[GW (G0W0 from HSE06)] β-acetonitrile (C2H3N) (Cmc21): computed E_g^dir = 11.38 eV
[ωB97X] C6H6B2F2O4 (P-1): computed E_g^dir = 9.095 eV
[r²SCAN] HgCu2SiS2Se2 (Fmm2): computed E_g^dir = 0.533 eV
[evGW0@r2SCAN] Al2TeSe (P-3m1): computed E_g^dir = 2.727 eV